First-principles data

Calculations on tetragonal ZnAu₂Hf (P4/mmm, #123) with r²SCAN yield an imaginary part of the dielectric constant due to interband transitions at 0.5 eV of 29, an imaginary part of the dielectric constant due to interband transitions at 0.75 eV of 38, an imaginary part of the dielectric constant due to interband transitions at 1 eV of 36, an imaginary part of the dielectric constant due to interband transitions at 1.25 eV of 29, an imaginary part of the dielectric constant due to interband transitions at 1.5 eV of 20 and an imaginary part of the dielectric constant due to interband transitions at 2 eV of 8.0.
With r²SCAN, we obtain for monoclinic Ga₂Zn₂AgCu₂ (C2/m, #12) an imaginary part of the dielectric constant due to interband transitions at 3 eV of 12 and an imaginary part of the dielectric constant due to interband transitions at 5 eV of 4.3.
With r²SCAN, we obtain for orthorhombic MnMgB₄ (Cmmm, #65) an imaginary part of the dielectric constant due to interband transitions at 0.5 eV of 11, an imaginary part of the dielectric constant due to interband transitions at 0.75 eV of 13, an imaginary part of the dielectric constant due to interband transitions at 1 eV of 16, an imaginary part of the dielectric constant due to interband transitions at 1.25 eV of 12, an imaginary part of the dielectric constant due to interband transitions at 1.5 eV of 14 and an imaginary part of the dielectric constant due to interband transitions at 2 eV of 18.
Calculations on orthorhombic AgPtLa (Cmcm, #63) with r²SCAN yield an imaginary part of the dielectric constant due to interband transitions at 0.5 eV of 29, an imaginary part of the dielectric constant due to interband transitions at 0.75 eV of 26, an imaginary part of the dielectric constant due to interband transitions at 1 eV of 26, an imaginary part of the dielectric constant due to interband transitions at 1.25 eV of 23, an imaginary part of the dielectric constant due to interband transitions at 1.5 eV of 17 and an imaginary part of the dielectric constant due to interband transitions at 2 eV of 15.
With r²SCAN, we obtain for tetragonal AlAu₂Sc₃ (P4/mmm, #123) an imaginary part of the dielectric constant due to interband transitions at 3 eV of 9.1 and an imaginary part of the dielectric constant due to interband transitions at 5 eV of 7.2.
Calculations on Sc8P3NS4 (R-3m) with r²SCAN yield an imaginary part of the dielectric constant due to interband transitions at 0.5 eV of 20, an imaginary part of the dielectric constant due to interband transitions at 0.75 eV of 11, an imaginary part of the dielectric constant due to interband transitions at 1 eV of 6.4, an imaginary part of the dielectric constant due to interband transitions at 1.25 eV of 4.9, an imaginary part of the dielectric constant due to interband transitions at 1.5 eV of 3.6 and an imaginary part of the dielectric constant due to interband transitions at 2 eV of 3.6.
With r²SCAN, we obtain for rhombohedral Ag₉YCa₂ (R-3m, #166) an imaginary part of the dielectric constant due to interband transitions at 3 eV of 2.8 and an imaginary part of the dielectric constant due to interband transitions at 5 eV of 4.4.
Calculations on Zr3NbRu4 (Pmmm) with r²SCAN yield an imaginary part of the dielectric constant due to interband transitions at 0.5 eV of 73, an imaginary part of the dielectric constant due to interband transitions at 0.75 eV of 44, an imaginary part of the dielectric constant due to interband transitions at 1 eV of 30, an imaginary part of the dielectric constant due to interband transitions at 1.25 eV of 27, an imaginary part of the dielectric constant due to interband transitions at 1.5 eV of 24 and an imaginary part of the dielectric constant due to interband transitions at 2 eV of 25.
With r²SCAN, we obtain for tetragonal CuScP₂ (P4/nmm, #129) an imaginary part of the dielectric constant due to interband transitions at 0.5 eV of 23, an imaginary part of the dielectric constant due to interband transitions at 0.75 eV of 22, an imaginary part of the dielectric constant due to interband transitions at 1 eV of 18, an imaginary part of the dielectric constant due to interband transitions at 1.25 eV of 16, an imaginary part of the dielectric constant due to interband transitions at 1.5 eV of 16 and an imaginary part of the dielectric constant due to interband transitions at 2 eV of 16.
Calculations on tetragonal Be₁₂Nb (I4/mmm, #139) with r²SCAN yield an imaginary part of the dielectric constant due to interband transitions at 0.5 eV of 32, an imaginary part of the dielectric constant due to interband transitions at 0.75 eV of 24, an imaginary part of the dielectric constant due to interband transitions at 1 eV of 27, an imaginary part of the dielectric constant due to interband transitions at 1.25 eV of 28, an imaginary part of the dielectric constant due to interband transitions at 1.5 eV of 23 and an imaginary part of the dielectric constant due to interband transitions at 2 eV of 19.
With r²SCAN+rVV10, we obtain for Y4Sb2AsS (P2/m) an imaginary part of the dielectric constant due to interband transitions at 0.5 eV of 1.9, an imaginary part of the dielectric constant due to interband transitions at 0.75 eV of 0.56, an imaginary part of the dielectric constant due to interband transitions at 1 eV of 1.8, an imaginary part of the dielectric constant due to interband transitions at 1.25 eV of 4.7, an imaginary part of the dielectric constant due to interband transitions at 1.5 eV of 6.4 and an imaginary part of the dielectric constant due to interband transitions at 2 eV of 8.3.
With r²SCAN, we obtain for orthorhombic Ga₁₀CoLa₃ (Pmmm, #47) an imaginary part of the dielectric constant due to interband transitions at 3 eV of 17 and an imaginary part of the dielectric constant due to interband transitions at 5 eV of 9.3.